DFT results

(dimethylamino)silane on clean Ti(0001), coverage 0.84 per nm², reacted: split into SiC2H6N (on Ti) and 3 × H (on Ti), 3 Si-H bonds opened by r2SCAN+rVV10 (remark: the slab's magnetism is unchecked; the slab's magnetism is probably much exaggerated; some Bader basins are ill defined) -> net atomic (Bader) charge on the original adsorbate atoms -3.03 e
B2H6 on an otherwise clean Mo(110) surface, coverage 0.89 per nm², reacted: split into B2H5 (on Mo) and H (on Mo), 2 B-H bonds opened by r2SCAN+rVV10 -> net atomic (Bader) charge on the original adsorbate atoms -1.46 e, work function shift upon adsorption -0.10 eV
Br2 on an otherwise clean Ru(0001) surface, coverage 0.99 per nm², reacted: split into 2 × Br (on Ru), 1 Br-Br bond opened by r2SCAN+rVV10 -> net atomic (Bader) charge on the original adsorbate atoms -0.74 e, work function shift upon adsorption -0.29 eV
atomic O adsorbed on diamond(100)-(2×1), with one H on each dimer atom, coverage 0.99 per nm², reacted: OH (with H from the surface, on C) by r2SCAN+rVV10 -> net atomic (Bader) charge on the original adsorbate atoms -1.14 e, vacuum level shift ΔE_vac due to adsorption 0.07 eV, absolute net spin population of the adsorbate from Hirshfeld analysis 0.00 μB
GaEt3 adsorbed on bare Ir(111), coverage 0.98 per nm², reacted: split into GaC2H5 (on Ir) and 2 × C2H5 (on Ir), 2 Ga-C bonds opened by r2SCAN+rVV10 -> net atomic (Bader) charge on the original adsorbate atoms 0.38 e, work function shift upon adsorption -1.08 eV
SO2Cl2 on an otherwise clean Cu(111) surface, coverage 1.14 per nm², reacted: split into SO2 (on Cu) and 2 × Cl (on Cu), 2 S-Cl bonds opened by r2SCAN+rVV10 -> net atomic (Bader) charge on the original adsorbate atoms -1.57 e, work function shift upon adsorption -0.12 eV
HF on the fluorinated (001) surface of monoclinic HfO2 carrying 7.6 bridging F atoms per nm², coverage 0.95 per nm², reacted: split into F (on Hf) and H (on O), 1 F-H bond opened by r2SCAN+rVV10 (remark: one of several forms of this termination; the surface is metastable, as it has a lower form) -> net atomic (Bader) charge on the original adsorbate atoms -0.08 e, vacuum level shift ΔE_vac due to adsorption 0.04 eV
InMe3 adsorbed on bare Si0.5Ge0.5(100), with buckled dimers (p(2×2)), coverage 0.82 per nm², reacted: split into InCH3 (on Ge and Si), CH3 (on Ge) and CH3 (on Si), 2 In-C bonds opened by r2SCAN+rVV10 (remark: one random arrangement of the alloy) -> net atomic (Bader) charge on the original adsorbate atoms -0.62 e, vacuum level shift ΔE_vac due to adsorption -0.72 eV
H2S adsorbed on bare rutile SnO2(110), coverage 0.78 per nm², reacted: split into SH (on Sn) and H (on O), 1 S-H bond opened by r2SCAN+rVV10 -> net atomic (Bader) charge on the original adsorbate atoms 0.18 e, vacuum level shift ΔE_vac due to adsorption -0.20 eV